crystal & symmetry & case & theory & remark & result \\
\hline
GaAs doped to 10^17 cm⁻³ with beryllium, grown at 720 °C in 10^−1 bar of hydrogen with the anion chemical potential a fraction 0.4 of the way from the anion-poor to the anion-rich limit, and subsequently annealed at 550 °C & - & - & VASP (PBEsol with hybrid band edges) & in holes, at the solubility limit & log10 of the doping limit in cm⁻³ 19.66 \\
barium hexafluorostannate & R$\bar{3}$m, No. 166 & - & r²SCAN & - & net magnetic moment μ 0.00 μB/atom \\
AlAs with 30% GaAs, doped with 10^17.7 cm⁻³ Be, grown at 590 °C with anion share 0.7 & - & - & VASP (PBEsol with hybrid band edges) & - & log₁₀(p/cm⁻³) 17.58; E$_A$ − E$_V$ 0.0543 eV; chemical potential excess over saturation -0.325 eV \\
Cd-doped GaSe (10^15.3 cm⁻³) grown at 500 °C with an anion share of 1 & - & - & VASP (PBEsol) & - & log₁₀(p/cm⁻³) 15.29; E$_A$ − E$_V$ 0.0635 eV; common logarithm of the compensating charge per cubic centimetre 13.68; log₁₀ solid solubility (cm⁻³) 16.75; chemical potential excess over saturation -0.229 eV \\
Mn$_{16}$Al$_{26}$Pb$_5$ & P4/mmm, No. 123 & - & r²SCAN & - & atomic volume 16.2 Å3/atom \\
La$_2$HfTe$_5$ & C2/m, No. 12 & - & r2SCAN+rVV10 & - & calculated energy band gap 0.00 eV \\
P-doped ZnTe (10^19.66 cm⁻³) grown at 1000 °C with an anion share of 0.22 & - & - & our DFT code (r2SCAN) & - & log₁₀(p/cm⁻³) 19.66; E$_A$ − E$_V$ 0.0447 eV; log₁₀ solid solubility (cm⁻³) 20.43; chemical potential excess over saturation -0.442 eV \\
ScIrSn & P$\bar{6}$2m, No. 189 & (11$\bar{2}$1) facet & PET-MAD, on a structure that it relaxed and DFT didn't & - & MLIP adsorption energy E$_{ads}$ of C at the MLIP-relaxed geometry 2.12 eV \\
PdCdSb & F$\bar{4}$3m, No. 216 & (1 1 0) facet & GGA-PBE & - & work function Φ 4.49 eV \\
TiMo$_2$AlC$_2$ MAX phase & - & - & r²SCAN & - & atomic volume 12.1 Å3/atom \\
Cu3Sn/Cu(111), 100 °C & - & - & our DFT code (PBE) & - & mean d-band energy -2.93 eV; lowest energy of exchange with the subsurface layer 1.39 eV; adsorption energy of CO -0.102 eV; atop CO C-O stretch 2052 cm^-1; fractional surface coverage (θ) of CO 0.00 ML \\
As-doped WS$_2$ (10^19.5 cm⁻³) grown at 1100 °C with an anion share of 0.85 & - & - & our DFT code (r2SCAN) & in holes, at the solubility limit & log10 of the doping limit in cm⁻³ 16.41 \\